- Nd<sub>2</sub>O<sub>2</sub>Se [P-3m1], +2% biaxial strain in the (0001) plane, other dimensions held: DFT (PBE) (remark: doubtful) E(ε) − E(0) -48.81 meV atom⁻¹
- YScN<sub>2</sub> [P4/mmm], +2% uniaxial strain along [110]: DFT (r2SCAN) E(ε) − E(0) 4.728 meV atom⁻¹, uniaxial tensile stress (negative in compression) 5.762 GPa
- BaSrHgAs2 [P3m1], +3% uniaxial strain along [1-100]: PET-MAD-S 1.6 (machine-learned potential) E(ε) − E(0) 3.853 meV atom⁻¹, uniaxial tensile stress (negative in compression) 1.322 GPa
- ordered Hg<sub>0.5</sub>Zn<sub>0.5</sub>Se<sub>0.25</sub>Te<sub>0.75</sub> [Pm], +2% biaxial strain in the (001) plane, other dimensions held: Stillinger-Weber (force field) E(ε) − E(0) 8.375 meV atom⁻¹, average of the two in-plane principal stresses (tension taken as positive) 2.219 GPa
- Ga2TeSe [P-3m1], +1.5% uniaxial strain along [1-100], other dimensions held: MACE-MPA-0+D3(BJ) (machine-learned potential) E(ε) − E(0) 1.333 meV atom⁻¹, uniaxial tensile stress (negative in compression) 1.037 GPa
- Ga2AlInO6 [R3], -3% biaxial strain in the (0001) plane, other dimensions held: PET-OMat-S (machine-learned potential) E(ε) − E(0) 31.10 meV atom⁻¹, average of the two in-plane principal stresses (tension taken as positive) -17.02 GPa
- ScRh<sub>6</sub>C<sub>2</sub>Se<sub>2</sub> [Pm], +2% biaxial strain in the (010) plane: DFT (PBEsol) (remark: doubtful) E(ε) − E(0) 4.689 meV atom⁻¹
- Zr<sub>4</sub>O<sub>7</sub>Te [Pmm2], +1.2% uniaxial strain along [010]: PET-OMAD-S (machine-learned potential) E(ε) − E(0) 0.983 meV atom⁻¹, uniaxial tensile stress (negative in compression) 1.854 GPa
- MgSiO<sub>3</sub> [Cm], +1.5% biaxial strain in the (100) plane: SevenNet-0 (machine-learned potential) (remark: doubtful: it relaxed to a cell whose proportions differ from the given one's by over 8%) E(ε) − E(0) 3.076 meV atom⁻¹, average of the two in-plane principal stresses (tension taken as positive) 3.082 GPa
- cubic BaTiO<sub>3</sub>, +2.4% biaxial strain in the (111) plane: rSCAN E(ε) − E(0) 17.44 meV atom⁻¹, average of the two in-plane principal stresses (tension taken as positive) 8.923 GPa
- Si<sub>3</sub>C [R3m], -3% uniaxial strain along [0001]: DFT (PBE) (remark: doubtful) E(ε) − E(0) 10.95 meV atom⁻¹
- Y6ScInN8 [C2/m], +3.6% shear strain between [001] and [010]: SevenNet-l3i5+D3(BJ) (machine-learned potential) E(ε) − E(0) 5.636 meV atom⁻¹, shear stress τ 3.614 GPa